Computed values

At the HSE06 level, free-standing 1T-SnS2 monolayer with Ge at the Sn site (remark: not checked against measurements) shows a formation energy when neutral (from diamond-structure Ge and α-Sn) of 0.81 eV.
According to r2SCAN, an O atom (bonded to 1 In, 1 Ga and 2 Zn; to 2 In, 1 Ga and 1 Zn without the defect; 3.43 Å from the defect) at an O vacancy (charge +2; the missing O was bonded to 1 In, 1 Ga and 1 Zn; nearest metals Ga at 2.0 Å, Zn at 2.1 Å, In at 2.3 Å, Ga at 2.6 Å and Ga at 3.3 Å) in InGaZnO4 (amorphous, low density, 5.53 g/cm³) (remark: such values missed their lab check; a learned potential made the glass; includes a lasting rearrangement of the glass; the sign means little, as η is near 1) has a quadrupole coupling C_Q of ¹⁷O of 2.65 MHz and a field-gradient asymmetry η of 0.93.
According to transition-state theory on optB88-vdW//r²SCAN+rVV10, the reaction Hf(NEtMe)4 → Hf(NEtMe)3* + NEtMe* (opening one of the surface's Si-Si bonds; Hf(NEtMe)4 = tetrakis(ethylmethylamido)hafnium) on Si(100)-(2×1):H with one H per dimer atom (10 Pa gas pressure, 1.18 nm² cell) (remark: r2SCAN+rVV10 missed its lab check on sticking probabilities; crowded by its periodic images; the product can fall back, so it assumes a further step that takes 1 s; with estimated vibrations) has a log10 of the net rate per site in s⁻¹, ignoring competing reactions (150 °C) of -10.4, a log10 of the net rate per site in s⁻¹, ignoring competing reactions (250 °C) of -11.5, a log10 of the net rate per site in s⁻¹, ignoring competing reactions (350 °C) of -12.2 and a log10 of the net rate per site in s⁻¹, ignoring competing reactions (450 °C) of -12.7.
According to scalar-relativistic LDA, an isolated pair of neutral Li and Ta atoms (lowest electronic state found, head-on collision, by centre-of-mass energy) (remark: not checked against measurements; lacks spin-orbit coupling, which matters here) has a distance of closest approach (at 1 eV) of 1.704 Å, a distance of closest approach (at 3 eV) of 1.475 Å, a distance of closest approach (at 10 eV) of 1.212 Å, a distance of closest approach (at 30 eV) of 0.985 Å and a distance of closest approach (at 100 eV) of 0.735 Å.
At the ωB97M-V//ωB97X-D3(BJ) level, the gas-phase dissociative ionization e⁻ + Si(O)Me2 → Si(O)Me⁺ + CH3 + 2 e⁻ (remark: not checked against measurements) shows a thermochemical threshold energy at 0 K of 11.76 eV.
According to ωB97X-D3(BJ), the gas-phase silylation reaction Si(OCH3)4 + SiH4 → CH3OSi(OCH3)(SiH3)OCH3 + CH3OH has a reaction entropy at 298 K and 1 bar of 43.9 J/(mol K) and a zero-point contribution to the reaction enthalpy of 5.0 kJ/mol.
At the rev-vdW-DF2 level, the reaction HCHO(a) → HCO(a) + H(a) on Al-terminated γ-TiAl(110) (remark: not checked against measurements) shows a reaction energy (each species adsorbed separately) of -0.01 eV.
At the r²SCAN on r²SCAN+rVV10 geometries level, a free-standing (110) film of 6 cation layers cut from tetragonal (P42/nmc) HfO2 (indexed on a 3.6 × 3.6 × 5.2 Å cell, 2×1 cell, bare, held to its symmetry) (remark: not checked against measurements; keeps its phase only while its symmetry is held) shows a surface energy (mean of both faces) of 2.00 J/m2, an energy relative to the bulk monoclinic (P21/c) phase of 688.4 meV per cation and a magnitude of the difference between its faces' vacuum levels of 0.00 eV.
According to optB88-vdW//r²SCAN+rVV10, MoCl5 adsorbed on a full inhibitor layer of 1,3-dimethylimidazol-2-ylidene (bound by IMe → C5H7N2* + ½ H2; 3.4 per nm²) on bare W(110) (1.48 nm² cell) (remark: not checked against measurements) has a molecular adsorption energy (negative if bound) of -2.77 eV.
According to PBE0-D3(BJ), the gas-phase reaction SiH3(NEt2) + H2O → SiH2(NEt2)(OH) + H2 (remark: not checked against measurements; the barrier from the reactants' complex may be much higher) has an activation enthalpy at 298 K (one step, from separated reactants) of 114.2 kJ/mol and an activation entropy at 298 K and 1 bar (one step, from separated reactants) of -165 J/(mol K).
According to r2SCAN, an O atom (bonded to 2 In and 1 Ga; 2.77 Å from the defect) at an O vacancy holding one H (charge +1; as H on metal; the missing O was bonded to 1 In and 2 Ga; nearest metals Ga at 1.8 Å, In at 1.9 Å, Ga at 2.2 Å, Ga at 3.6 Å and Ga at 3.7 Å) in amorphous In-Ga-Zn-O (In:Ga:Zn = 1:2:1) (remark: such values missed their lab check; a learned potential made the glass; includes a lasting rearrangement of the glass) has a quadrupole coupling C_Q of ¹⁷O of 5.22 MHz and a field-gradient asymmetry η of 0.68.
According to r²SCAN+rVV10, zinc blende Al0.83Sc0.17N with Gd on 4.17% of the cation sites (stress-free, one quasi-random Al38Sc8Gd2N48 cell) has an effective coordination number of Al of 4.0, a mean bond length of Al of 1.907 Å, an effective coordination number of Sc of 4.0, a mean bond length of Sc of 2.066 Å, an effective coordination number of Gd of 4.0 and a mean bond length of Gd of 2.212 Å.